DFT results

r²SCAN predicts that Sb replacing S (Sb_S) (site 4 of 5) in 15R-ZnS (R3m) (20% Sb substitution) (remark: doubtful) has a net spin moment of the cell of 0.306 μB and a largest spin moment on one atom of 0.130 μB. HSEsol predicts that a neutral W vacancy defect (Vac_W) (site 2 of 2) in CrW4NbN6 (P-6m2) (48-atom supercell) (remark: not the ground state) has a net spin moment of the cell of 11.22 μB and a largest spin moment on one atom of 2.670 μB.